First-principles data

| compound | space group | case | functional | remark | substitution energy E_sub [eV] |
|---|---|---|---|---|---|
| TiNbSi4 | F222 | Zr substituting for Nb, 1 in 6 | DFT (PBEsol) | - | 0.1 |
| 2H-WS2 | P63/mmc | As substituting for S, 1 in 16 | PW91 | doubtful: it includes the strain energy of another functional's geometry | 2.0 |
| monoclinic InGaSSe | Cm, no. 8 | Sb_S, sublattice concentration 1/9 | rSCAN | doubtful: it includes the strain energy of another functional's geometry | 2.3 |
| vacancy-ordered double perovskite Rb2TiCl6 | - | W_Ti, sublattice concentration 1/4 | DFT (PBE) | - | 3.9 |